Computed values

Compound & Case & Theory & Remark & Result \\
\hline
C$_2$H$_5$* on Al/Rh-terminated RhAl(110) & slab cell with a surface area of 1.01 nm² & RPBE//rev-vdW-DF2 & not checked against measurements & average formation energy per adsorbate with respect to CH$_4$ and H$_2$ gases, 7.9 adsorbates/nm² 2.70 eV; average formation energy per adsorbate with respect to CH$_4$ and H$_2$ gases, 8.9 adsorbates/nm² 2.97 eV \\
MoF$_5$ adsorbed on tetragonal MoSi$_2$(110) with mixed Mo/Si termination & - & detailed balance with unit sticking on r2SCAN+rVV10//rev-vdW-DF2 & the same calculation in rev-vdW-DF2 missed its lab check on binding energies & log10 of the thermal desorption rate constant k$_{des}$ in s⁻¹ at 200 °C -19.8; log10 of the thermal desorption rate constant k$_{des}$ in s⁻¹ at 300 °C -13.1; log10 of the thermal desorption rate constant k$_{des}$ in s⁻¹ at 400 °C -8.4 \\
reaction Ge(GeH$_3$)F$_2$-GeH$_3$ + H2O (Ge-Ge cleavage, aqueous, Ge cluster model) & associative mechanism in pure water, 3 extra explicit H2O, alternative to the lowest-energy path found & LC-ωPBE-D3(BJ)/SMD//B3LYP-D4 & this method missed its lab check; ωB97M-V's barriers for Ge and SiGe are far above those from measured etch rates & largest free energy barrier at 25 °C measured from the reactants or any preceding minimum 165.5 kJ mol⁻¹ \\
gaseous V(O)Me3 & name: trimethyloxovanadium & B2GP-PLYP-D3(BJ)//ωB97X-D3(BJ) & not checked against measurements & adiabatic ionisation energy to the rearranged cation 7.69 eV; EA_v 0.47 eV; adiabatic electron affinity 1.11 eV; negative-ion vertical detachment energy 1.42 eV \\